Calculated properties

trigonal EuMg2Sb2 (#164); PBEsol+U; largest ωLO among the polar modes 253 cm^-1
monoclinic CaCuScSe3 (#11); r2SCAN; largest ωLO among the polar modes 289 cm^-1